First-principles data

| Compound | Space group | Functional | Shear modulus [GPa] | Elastic modulus (E) [GPa] | Poisson coefficient | Theoretical density [g/cm^3] | Bulk modulus [GPa] | Elastic anisotropy (universal index) |
|---|---|---|---|---|---|---|---|---|
| Nb2Ge | I4/mcm | DFT (r2SCAN) | 94.2 | 242 | 0.29 | 8.40 | 189 | 0.19 |